First-principles data

Crystal	Symmetry	Method	Remark	Result
Cu2O3	#43	DFT-PBEsol	-	arithmetic mean of the Voigt and Reuss shear moduli 48.46 GPa; VRH Young's modulus 126.8 GPa; ν (Hill average) 0.308; longitudinal sound velocity vl (polycrystalline) 5.409 km/s; aggregate shear-wave velocity VS 2.850 km/s
LaAuAsH	P3m1	DFT-PBEsol	-	arithmetic mean of the Voigt and Reuss shear moduli 48.79 GPa; VRH Young's modulus 123.6 GPa; C11 188.6 GPa; C12 67.00 GPa; C13 54.19 GPa
Pt2CoCr	#139	SevenNet-0 (machine-learned potential)	not the ground state	arithmetic mean of the Voigt and Reuss shear moduli 61.32 GPa; VRH Young's modulus 165.5 GPa; C11 230.8 GPa; C12 171.3 GPa; C13 149.8 GPa; C33 246.3 GPa
Al2SSe2	#8	DFT (r2SCAN)	-	arithmetic mean of the Voigt and Reuss shear moduli 22.16 GPa; VRH Young's modulus 54.20 GPa; ν (Hill average) 0.223; longitudinal sound velocity vl (polycrystalline) 4.319 km/s; aggregate shear-wave velocity VS 2.579 km/s; Debye temperature from elastic constants 293.3 K
mu-Ni7Ta6	-	MACE-MPA-0 (machine-learned potential)	-	arithmetic mean of the Voigt and Reuss shear moduli 79.52 GPa; VRH Young's modulus 210.7 GPa; C11 323.9 GPa; C12 151.4 GPa; C13 135.6 GPa; C33 313.1 GPa
PbCdCs2	#63	PET-OMat-S (machine-learned potential)	-	arithmetic mean of the Voigt and Reuss shear moduli 4.28 GPa; VRH Young's modulus 11.01 GPa; ν (Hill average) 0.285; longitudinal sound velocity vl (polycrystalline) 1.721 km/s; aggregate shear-wave velocity VS 0.943 km/s; Debye temperature from elastic constants 84.70 K
Bi3Li3La3Sb	#9	MACE-MPA-0 (machine-learned potential)	-	arithmetic mean of the Voigt and Reuss shear moduli 28.60 GPa; VRH Young's modulus 69.54 GPa; highest phonon frequency at q = 0 for the cell used in the calculation 386.4 cm^-1; energy relative to the composition-weighted average of La3Li3Bi4 and La3Li3Sb4 in their I-43d forms 0.781 meV per atom; ν (Hill average) 0.215; longitudinal sound velocity vl (polycrystalline) 3.270 km/s
InAlBSb3	Imm2	PET-MAD-S 1.6 (machine-learned potential)	-	arithmetic mean of the Voigt and Reuss shear moduli 29.88 GPa; VRH Young's modulus 76.55 GPa; ν (Hill average) 0.281; theoretical Vickers hardness (Hv, empirical model) 4.511 GPa; longitudinal sound velocity vl (polycrystalline) 4.295 km/s; aggregate shear-wave velocity VS 2.370 km/s